Calculated properties

[PBEsol] Cr2Ni (space group Fd-3m), on the lattice of Cr2Ir (remark: without LO-TO splitting): highest Γ-point phonon frequency = 293 cm⁻¹
[PET-MAD-S 1.6 (machine-learned potential)] Ca4AsSeSCl (space group I-4m2), uniaxial strain ε = +1% along [100]: strain energy E_s = 0.842 meV per atom, uniaxial stress σ (positive in tension) = 1.024 GPa